Simulation summary

Within PET-OMAD-S+D3(BJ) (machine-learned potential), orthorhombic HgZn₄Se₄Te (space group No. 44) is found to have a ΔEf of -0.43 eV atom⁻¹.
Within HSE06+D3, trigonal HfW₂O₈ (space group No. 164) (+0.8% (0001) biaxial strain) is found to have a calculated band gap of 5.26 eV.
Within DFT-r2SCAN, trigonal CsLiPtF₆ (space group No. 149) is found to have an atomic volume of 17.8 Å³/atom.
Within DFT-HSE06, trigonal BaMgNa₂V₂O₈ (space group No. 147) is found to have a calculated band gap of 5.69 eV.
Within DFT-PBEsol, Ga2Al2PAs3 (space group Cm) is found to have a ΔEf of -0.40 eV atom⁻¹.
Within PET-OMat-S (machine-learned potential), TiRhPtAl (space group I-4m2) (on the lattice of TiCoPtAl) (remark: without LO-TO splitting) is found to have a highest-frequency Γ mode without LO–TO splitting of 352 cm-1.
NaLiGa2Te4 (space group I-4) was studied in DFT-PBEsol, where its atomic volume equals 31.6 Å³/atom.
monoclinic BaCa₃Zn₄Ge₄ (space group No. 12) (-0.8% [001] uniaxial strain) was studied in PET-OMAD-S (machine-learned potential), where its softest optical mode frequency at q = 0 (negative if unstable) equals 53.39 cm-1.
monoclinic Cd₃PCl₃ (space group No. 6) was studied in DFT-PBEsol, where its effective mass of electrons equals 0.22 m_0.
tetragonal MgHg₄Se₄Te (space group No. 119) (+2.4% (001) biaxial strain) was studied in DFT-HSE06, where its calculated band gap equals 0.29 eV.
Within DFT-r2SCAN, trigonal CsKPbF₆ (space group No. 156) is found to have an effective mass of electrons of 1.00 m_0.
Within DFT-PBEsol, rhombohedral Sr₂FeCuO₆ (space group No. 148) is found to have a crystallographic density Dx of 5.893 g/cm^3, an average distance from each atom to its closest neighbor of 2.015 Å, an a-axis length of 5.385 Å, a unit-cell parameter c of 13.15 Å and a ⟨dNN⟩ (Cu site, 6-fold coordination) of 1.952 Å.
tetragonal LiIn₂SbTe₂ (space group No. 119) (-0.75% (110) biaxial strain) was studied in DFT-HSE06, where its calculated lowest direct bandgap equals 1.098 eV, its energy relative to the unstrained structure equals 0.491 meV/atom and its ⟨σ∥⟩ (tension positive) equals -0.311 GPa.
Within DFT-HSE06, tetragonal MgZr₃ (space group No. 139) (+1.5% (001) biaxial strain) (remark: doubtful) is found to have an average Fermi velocity of 2.697 10⁵ m/s.
tetragonal TiPtCu₂ (space group No. 139) was studied in HISS+SOC, where its density of states N(E) averaged over approximately EF ± 0.2 eV equals 0.502 states/eV per atom and its average Fermi velocity equals 4.553 10⁵ m/s.
tetragonal Ta₄GaGe (space group No. 97) was studied in PET-OMat-S (machine-learned potential), where its highest Gamma-point phonon wavenumber of the calculated cell equals 294.0 cm-1.
Within DFT-PBEsol, rhombohedral GaAlN₂ (space group No. 166) is found to have an atomic volume of 8.8 Å³/atom.
Within DFT-r2SCAN, cubic Mg₄GaNbO₈ (space group No. 216) is found to have a calculated band gap of 3.95 eV.
Within DFT-r2SCAN, InGaSn2 (space group P4/mmm) is found to have a product of resistivity and electron mean free path in the ab plane of 7.333 10⁻¹⁶ Ω m² and a (ρλ)_c of 8.619 10⁻¹⁶ Ω m².
tetragonal In₅P₂As₃ (space group No. 119) was studied in r2SCAN+D4, where its ΔEf equals -0.36 eV atom⁻¹.
triclinic ZnCuSn₂P₃Sb (space group No. 1) was studied in DFT-HSE06, where its ΔEf equals -0.07 eV atom⁻¹.
Within HSE06+D3(BJ), trigonal TiPtS₂Se₂ (space group No. 164) (6 GPa) is found to have a calculated band gap of 0.00 eV.
cubic Al₃BN₄ (space group No. 215) (+0.5% (110) biaxial strain) was studied in DFT-PBEsol, where its atomic volume equals 9.3 Å³/atom.
Within LAK, rhombohedral La₂Rh₃Al (space group No. 166) (remark: doubtful: it includes the strain energy of another functional's geometry) is found to have a ΔEf of -0.86 eV atom⁻¹.
Within DFT-r2SCAN, cubic NaMgSb (space group No. 216) is found to have a directionally averaged lattice thermal conductivity κL at 300 K of 5.108 W/(m·K) and a lattice thermal conductivity (κxx + κyy + κzz)/3 at 300 K with one isotope per element of 5.166 W/(m·K).
monoclinic GeSi₃O₈ (space group No. 12) was studied in DFT-HSE06, where its calculated lowest direct bandgap equals 6.117 eV.
cubic Sr₃AuN (space group No. 221) was studied in DFT-r2SCAN, where its atomic volume equals 27.5 Å³/atom.
rhombohedral GeSbTe₃ (space group No. 160) (-0.8% [11̄00] uniaxial strain) was studied in rVV10, where its softest optical mode frequency at q = 0 (negative if unstable) equals 37.32 cm-1.
Within DFT-HSE06, monoclinic BaC₂ (space group No. 12) (fixed CaC₂ cell) (remark: doubtful: a control may not isolate what it is meant to, or may not be quite as described) is found to have a calculated lowest direct bandgap of 2.357 eV.
Experiment gives unstrained CaWO4 (I41/a) an electronic permittivity of 3.4 (in the basal plane). Experiment gives unstrained CaWO4 (scheelite, I41/a) a refractive index of 1.918 (at 589 nm) and a size of the birefringence of 0.016 (single crystal, at 589 nm). tetragonal CaWO₄ (+2% [001] uniaxial strain) was studied in r2SCAN+D3(BJ), where its relative permittivity εr (electronic contribution, averaged over directions) equals 3.570, its long-wavelength refractive index n∞ averaged over polarisation directions equals 1.889 and its refractive index difference ne − no equals 0.013.
Within DFT-HSE06, orthorhombic Hf₂Pd₃Pt₃ (space group No. 69) is found to have a highest Gamma-point phonon wavenumber of the calculated cell of 215.4 cm-1 and a mixing energy relative to HfPd₃ and HfPt₃ in the Pm3̄m structure of -23.73 meV/atom.
Within vdW-DF-cx, trigonal HfTaSi₂C₄ (space group No. 156) is found to have a ΔEf of -0.05 eV atom⁻¹.